Simulation summary

Calculations on substitutional carbon on the arsenic site (C_{As}) in cubic boron arsenide (space group F-43m) (charge state -1, free-carrier scattering neglected, defect concentration 1 × 10²⁰ cm⁻³, T = 300 K, RTA) with PBEsol (partly with r2SCAN force constants) + T-matrix and Boltzmann transport (remark: the same calculation in r2SCAN missed its lab check on dopants that give free carriers; from a small supercell, whose images affect the defect strongly) yield a phonon frequency at 50% thermal conductivity accumulation of 3.4 THz and a phonon MFP at 50% thermal conductivity accumulation of 370 nm.